Calculated properties

Q: What does DFT (PBE) give for Ta2AlNi (space group Pmm2) (at 8 GPa)?
A: The Fermi-level density of states is 0.809 states/eV per atom and the Fermi-surface average of vF is 2.597 10⁵ m/s.

Q: What does DFT (PBE) give for MnCd3O4 (space group Pm-3m) (remark: not the ground state)?
A: The Fermi-level density of states is 0.113 states/eV per atom, the spin polarisation of the electronic states near the Fermi level is 86.30 % and the largest atomic spin magnetic moment is 4.466 μ_B.

Q: What does optB88-vdW give for face-centered cubic molybdenum?
A: The Fermi-level density of states is 1.254 states/eV per atom, the Fermi-surface average of vF is 5.437 10⁵ m/s and the energy relative to bcc is 412.1 meV per atom.

Task: estimate the DFT (PBEsol) result for YAl2Si2 (space group P-3m1) (at 8 GPa).
Answer: Fermi-level density of states 0.308 states/eV per atom

Task: estimate the DFT (PBEsol) result for Au7Ag (space group Pmmm) (+1.5% [001] uniaxial strain).
Answer: Fermi-level density of states 0.310 states/eV per atom

Q: What does DFT (r2SCAN) give for Sn3Ge5 (space group Cm)?
A: The Fermi-level density of states is 0.037 states/eV per atom.

Task: estimate the AM05 result for Mn6AuAlC2 (space group P4/mmm).
Answer: Fermi-level density of states 0.772 states/eV per atom, spin polarisation of the electronic states near the Fermi level -2.80 % and largest atomic spin magnetic moment 3.102 μ_B

Q: What does DFT (PBEsol) give for Mo2Co3Ni3 (space group Pmmm)?
A: The Fermi-level density of states is 1.202 states/eV per atom.

Task: estimate the PW91 result for CoNiGeSi (space group P21).
Answer: Fermi-level density of states 0.486 states/eV per atom

Q: What does DFT (LDA) give for CuPH4 (space group Cmmm)?
A: The Fermi-level density of states is 0.145 states/eV per atom.

Task: estimate the DFT (PBEsol) result for HfN (space group P-6m2).
Answer: Fermi-level density of states 0.862 states/eV per atom and Fermi-surface average of vF 3.238 10⁵ m/s

Q: What does rVV10 give for MoReTe4 (space group P-6m2) (at p = 6 GPa) (remark: doubtful: the k-mesh, or the interpolation on it, may be too coarse)?
A: The Fermi-level density of states is 0.661 states/eV per atom.

Task: estimate the DFT (r2SCAN) result for vanadium(III) nitride (VN) (space group P63mc).
Answer: Fermi-level density of states 0.448 states/eV per atom and Fermi-surface average of vF 2.445 10⁵ m/s

Task: estimate the DFT (PBEsol) result for CoSb6Te2 (space group P-62m) (lattice parameters set to CoAs6Te2 values) (remark: doubtful).
Answer: Fermi-level density of states 0.734 states/eV per atom

Q: What does DFT (PBEsol) give for InBi (space group Pmmn) (-2% biaxial strain in the (001) plane)?
A: The Fermi-level density of states is 0.440 states/eV per atom and the mean biaxial stress (tension positive) is -1.691 GPa.

Task: estimate the optB86b-vdW result for face-centered cubic platinum.
Answer: Fermi-level density of states 2.034 states/eV per atom, Fermi-surface average of vF 3.959 10⁵ m/s, polycrystalline shear modulus in the Voigt-Reuss-Hill approximation 59.99 GPa, VRH Young's modulus 167.5 GPa, elastic tensor component C11 329.8 GPa and elastic tensor component C12 237.5 GPa
In experiments on it, the shear modulus is 64 GPa (approximate, sample dependent), the Young's modulus is 173 GPa (fcc, 293 K), the C11 is 346.7 GPa (cubic, single crystal) and the C12 is 250.7 GPa (cubic, single crystal).